Simulation summary

ZrTiNiSi3(010) surface [Amm2, #38], 3.7 Å thick film by PBEsol → surface formation energy 1.79 J m⁻²
GeSb2Te4 (GST124) [R3m, #160], 2D form, layer number N = 1 by PET-MAD-S 1.6 (machine-learned potential) (remark: doubtful: it includes the strain energy of another functional's geometry) → formation energy from the elements -0.09 eV atom⁻¹
MnP (manganese phosphide) [Pnma, #62], (100) surface plane, 7.8 Å thick film by LDA (remark: doubtful) → mean nearest-neighbour (NN) spacing 2.222 Å, slab thickness between the outermost nuclei 6.976 Å, minimum nearest-neighbour distance 2.199 Å
Al2CS(11-20) surface [R3m, #160], 6.8 Å thick film by PBE (remark: doubtful: it includes the strain energy of another functional's geometry) → surface formation energy 1.02 J m⁻²